Calculated properties

Q: What does harmonic transition-state theory on rev-vdW-DF2 give for the reaction Ni(CH2CHCH2)(Cp)* → Ni(CH2CHCH2)* + (Cp)* on Ni/Si-terminated NiSi(111) precovered with 1.9 (Cp) per nm² (1.54 nm² cell) (remark: this method missed its lab check on clean surfaces' barriers; a lower path may have been missed; may be too fast, as any rise to the separated fragments isn't counted)?
A: The log10 of the forward rate constant in s⁻¹ (200 °C) is 6.2, the log10 of the forward rate constant in s⁻¹ (300 °C) is 7.6, the log10 of the forward rate constant in s⁻¹ (400 °C) is 8.7 and the log10 of the reaction probability per collision from the gas (300 °C, if the layer doesn't block it) is 0.0.

Task: estimate the DFT-r2SCAN result for cleavage along the (100) plane of CuAu (No. 123) (L10 structure, cut between atomic planes 2.01 Å apart, with Cu and Au outermost on both sides).
Answer: rigid separation energy (at a rigid opening of 1.05 Å) 1.526 J/m², rigid separation energy (at a rigid opening of 1.4 Å) 1.905 J/m², rigid separation energy (at a rigid opening of 1.9 Å) 2.238 J/m², rigid separation energy (at a rigid opening of 2.6 Å) 2.460 J/m², rigid separation energy (at a rigid opening of 3.6 Å) 2.559 J/m² and rigid separation energy (rigidly separated, far apart) 2.584 J/m²

Task: estimate the HSE06 on r2SCAN geometries result for an O vacancy holding one H (charge 0; as H on metal; the missing O was bonded to 1 In and 2 Ga; nearest metals Ga at 1.7 Å, In at 2.1 Å, Ga at 2.4 Å, In at 3.0 Å and Ga at 3.6 Å) in amorphous InGaO_x (In/Ga = 1/2) (remark: not checked against measurements; a learned potential made the glass; it may ionize in a larger cell; this form is never the stable one in HSE06).
Answer: standard deviation of the whole ESR pattern from In, Ga and H hyperfine splittings 636.8 mT, standard deviation of the whole ESR pattern from In, Ga and H hyperfine splittings (without the nucleus that adds most) 72.3 mT and participation ratio of the spin (as a share of a cell of about 180 atoms) 0.027

Task: estimate the HSE06+D3(BJ) result for a Se vacancy with added 2 F near the interface of amorphous Al2O3 on monolayer WSe2 (1.6 Å into the monolayer WSe2 from interface 1) (remark: one site in one model; the passivant doesn't stay bonded at the defect; includes a wider rearrangement of the stack; this method missed its lab check).
Answer: transition level above valence band of monolayer WSe2 (-1/-3) 1.53 eV

Q: What does r2SCAN ΔSCF on HSE06 geometries give for an added Sn atom (bonded to 6 O at 2.02 to 2.29 Å; 7.0 Å into the amorphous InGaZn4O7 from the interface) at Sn on Zn's site with added H (charge +3; 6.2 Å into the amorphous InGaZn4O7 from the interface) in a stack of Al<sub>2</sub>O<sub>3</sub> on InGaZn<sub>4</sub>O<sub>7</sub> (both amorphous) (remark: atoms' shifts narrowly missed their lab check; one small model of the interface; includes a wider rearrangement of the stack)?
A: The core-level Sn 3d5/2 binding energy (from the valence band maximum of amorphous InGaZn4O7, calibrated to one measured line) is 485.53 eV.

Q: What does LAK on r2SCAN geometries give for an O atom (bonded to 2 Ga and 1 Zn at 1.81 to 1.90 Å) in amorphous In-Ga-Zn oxide (In:Ga:Zn = 1:2:1) (defect-free, quenched sample 8) (remark: such values missed their lab check; a learned potential made the glass)?
A: The quadrupole coupling C_Q of ¹⁷O is 5.27 MHz.

Q: What does DFT-PBEsol give for the band of the antisymmetric Si-O stretch of O bonded to two Si (one mode per cell) at the reacting site before the step O-SiMe3* + GaMe3 → O-GaMe2* + SiMe4 (earlier: SiMe3(NMe2) binds at O-H and loses NMe2 as HNMe2) on (101) surface of α-cristobalite SiO<sub>2</sub> with 4.9 Q³ silanols/nm² (1.6 nm² cell) (remark: not checked against measurements; rough, from few k-points)?
A: The infrared intensity (per cell, summed over both in-plane directions) is 10 km/mol.

Q: What does DFT-HSE06 give for the Zn<sub>Ga</sub>–S<sub>O</sub> pair in β-Ga<sub>2</sub>O<sub>3</sub> (No. 12) (in its lowest form at each charge) (remark: not checked against measurements)?
A: The lowest principal value of the elastic dipole (positive if it expands the crystal) (charge -1, Fermi level at the valence band top) is 12.2 eV, the middle principal value of the elastic dipole (positive if it expands the crystal) (charge -1, Fermi level at the valence band top) is 15.6 eV and the highest principal value of the elastic dipole (positive if it expands the crystal) (charge -1, Fermi level at the valence band top) is 18.5 eV.

Q: What does HSE06 on r2SCAN geometries give for an O atom (bonded to 2 In and 1 Ga; 3.51 Å from the defect) at interstitial H (charge -1; as a hydroxyl; nearest metals Ga at 2.4 Å, In at 2.5 Å, In at 2.7 Å, In at 2.7 Å and In at 2.8 Å) in amorphous InGaO_x (In/Ga = 2/1) (remark: such values missed their lab check; a learned potential made the glass; metals trap two of the electrons, and in HSE06 such forms are almost never as stable as charge +1)?
A: The quadrupole coupling C_Q of ¹⁷O is 2.74 MHz.

Q: What does PBEsol on HSE06 geometries give for Ni on Al's site in α-Al2O3 (R-3c) (charge -1, spin 1, about C3 symmetry, nucleus: Al with 6 O at 1.82 to 1.98 Å, 3.52 Å from the atom with the most spin, mean of 3 alike) (remark: the isotropic part lacks core polarization)?
A: The isotropic ²⁷Al hyperfine coupling a is 2.00 MHz and the axial ²⁷Al hyperfine coupling b (A∥ = a + 2b) is 0.52 MHz.

Q: What does DFT-r2SCAN give for O on As's site at the Ga core of the perfect 60° dislocation in GaAs (F-43m) (Burgers vector 1/2⟨110⟩, line along ⟨110⟩, glide plane (111), core structure: glide set, with a 5/7 ring and a single period, one defect per 16.0 Å of line) (remark: not checked against measurements; includes the potential of a charged line, which depends on the cell)?
A: The transition level above the bulk valence band (+1/-1, at the core) is 0.19 eV.

Q: What does DFT-r2SCAN give for the N<sub>O</sub>–Ge<sub>Zr</sub> pair in monoclinic ZrO<sub>2</sub> (charge +3, on the O site with 3 Zr at 2.05 to 2.16 Å) (remark: such values missed their lab check)?
A: The initial-state O 1s binding-energy shift from the perfect crystal (one atom 1.9 Å from the defect's centre, the lower in value of 2 sorts there) is 2.18 eV, the initial-state O 1s binding-energy shift from the perfect crystal (one atom 1.9 Å from the defect's centre, the higher in value of 2 sorts there) is 2.51 eV, the initial-state O 1s binding-energy shift from the perfect crystal (one atom 2.4 Å from the defect's centre, the lower in value of 2 sorts there) is 0.96 eV, the initial-state O 1s binding-energy shift from the perfect crystal (one atom 2.4 Å from the defect's centre, the higher in value of 2 sorts there) is 1.06 eV, the initial-state O 1s binding-energy shift from the perfect crystal (mean over 2 atoms 2.8 Å from the defect's centre) is 1.07 eV and the initial-state O 1s binding-energy shift from the perfect crystal (one atom 3.1 Å from the defect's centre, the lower in value of 2 sorts there) is 0.59 eV.

Q: What does PBEsol on HSE06 geometries give for Re on Al's site in wurtzite AlN (P63mc) (charge +2, spin 1, about C3v symmetry, nucleus: N with 1 Re at 1.91 Å and 3 Al at 1.95 to 1.97 Å, 1.91 Å from the atom with the most spin, mean of 3 alike)?
A: The isotropic ¹⁴N hyperfine coupling a is -1.09 MHz, the axial ¹⁴N hyperfine coupling b (A∥ = a + 2b) is 1.71 MHz, the quadrupole coupling eQVzz/h of ¹⁴N is 0.85 MHz and the net spin on the atom (in its Voronoi cell) is 0.114 electrons.

Q: What does optB88-vdW on rev-vdW-DF2 geometries give for an ordered monolayer of the phosphonic acid C2H7O3P (R-PO(OH)2 → RPO3H* + ½ H2, R = ethyl) on bare Ag(111) (remark: not checked against measurements; a small difference, which magnifies errors)?
A: The reaction energy per added molecule (on going from 3.47 to 3.97 per nm², negative if favourable) is -1.9 eV and the reaction energy per added molecule (on going from 3.97 to 4.63 per nm², negative if favourable) is -0.8 eV.

Q: What does DFT-HSE06 give for the Ta<sub>Hf</sub>–La<sub>Hf</sub> pair in HfO<sub>2</sub> (No. 29) (charge -1, spin 1/2, about C1 symmetry, nucleus: Hf with 7 O at 2.04 to 2.24 Å, 3.51 Å from the atom with the most spin) (remark: hardly checked against measurements for such a metal; the electron may be partly the host's own; the isotropic part lacks core polarization)?
A: The principal ¹⁷⁷Hf hyperfine value (smallest in size) is 17.7 MHz, the principal ¹⁷⁷Hf hyperfine value (middle in size) is 18.4 MHz and the principal ¹⁷⁷Hf hyperfine value (largest in size) is 20.2 MHz.

Task: estimate the DFT-PBEsol result for polar orthorhombic (Pca21) HfO2 with Lu on 6.25% of the cation sites and compensating vacancies on 1.56% of the O sites ((111) film at +2% biaxial strain, one quasi-random Hf30Lu2O63 cell, uniform polarization reversal with the polar and spacer layers swapping roles) (remark: not checked against measurements; another path to the same state is lower).
Answer: switching barrier 73.7 meV per formula unit

Q: What does LAK on r2SCAN geometries give for a Ga atom (bonded to 4 O; 2.42 Å from the defect) at interstitial H (charge +1; as a hydroxyl; nearest metals Ga at 2.4 Å, Zn at 2.4 Å, Zn at 2.5 Å, Zn at 2.9 Å and Zn at 3.0 Å) in amorphous GaZnO_x (Ga/Zn = 1/2) (remark: such values missed their lab check; a learned potential made the glass; includes a lasting rearrangement of the glass)?
A: The quadrupole coupling C_Q of ⁷¹Ga is -14.3 MHz.

Task: estimate the PW6B95-D3(BJ)//ωB97X-D3(BJ) result for the ligand-exchange pathway from HfH<sub>2</sub>F<sub>2</sub> + AlH<sub>3</sub> to HfH<sub>3</sub>F + AlH<sub>2</sub>F in the gas phase (remark: not checked against measurements).
Answer: reaction enthalpy at 298 K 55.0 kJ/mol

Task: estimate the rev-vdW-DF2 result for PF<sub>3</sub>-precovered (3.7 nm⁻²), Si-terminated Mo<sub>3</sub>Si(110) with adsorbed Si<sub>3</sub>H<sub>8</sub> (1.35 nm² cell) (remark: the layer rearranges into a higher form than its reference, and a lower one may exist).
Answer: net Bader charge on the adsorbate -0.24 e, work function change on adsorption -0.32 eV and highest harmonic wavenumber of the adsorbate 2161 cm-1

Task: estimate the RPBE at r2SCAN's lattice result for the Si<sub>Hf</sub>–Ga<sub>Hf</sub> pair in ordered Hf<sub>0.5</sub>Zr<sub>0.5</sub>O<sub>2</sub> (No. 7) (polar orthorhombic phase, Hf and Zr in alternate (001) planes, charge -1, C1 symmetry, local vibrational mode: the 3rd highest of 3) (remark: its lab check passed, but had no case like this).
Answer: harmonic wavenumber 804 cm-1

Q: What does HISS give for Cr on Ti's site in rutile TiO2 (P42/mnm) (net spin 1 μB at charge +1 and 2 μB at charge 0) (remark: depends on the cell's size; such values missed their lab check)?
A: The emission width at 0 K (electron capture at charge +1) is 0.60 eV.

Task: estimate the RPBE//rev-vdW-DF2 result for the reaction SiH4* → SiH3* + H* on Si-terminated PtSi(011) (axes b < a < c) precovered with 6.3 Cl per nm² (1.58 nm² cell) (remark: not checked against measurements; the surface itself rearranges).
Answer: reaction energy (each species adsorbed separately) 0.35 eV

Q: What does DFT-r2SCAN give for the v<sub>C</sub>–Mg<sub>Si</sub> pair in 4H-SiC (4H polytype, charge -1, Cs symmetry, local vibrational mode: the 3rd highest of 3, mostly of atoms other than the defect's Mg, in a phonon gap) (remark: its lab check passed, but had no case like this)?
A: The isotope shift of the harmonic wavenumber (²⁶Mg in place of ²⁴Mg at the defect's Mg) is -1.2 cm-1.

Task: estimate the HSE06-D3(BJ)//r2SCAN+rVV10 result for a neutral Sb atom on N's site in H-covered AlN(0001)-2×2 with N adatoms (1.00 nm² cell) (remark: includes a rearrangement of the surface; its k-points omit Γ, so the gap may be too wide).
Answer: calculated gap of the thin slab with its surface states (with Sb in an adatom's place) 3.70 eV, highest occupied level of the slab (with Sb in an adatom's place, relative to vacuum) -5.80 eV, lowest unoccupied level of the slab (with Sb in an adatom's place, relative to vacuum) -2.10 eV, calculated gap of the thin slab with its surface states (with Sb in the second atomic layer) 2.98 eV, highest occupied level of the slab (with Sb in the second atomic layer, relative to vacuum) -5.80 eV and lowest unoccupied level of the slab (with Sb in the second atomic layer, relative to vacuum) -2.82 eV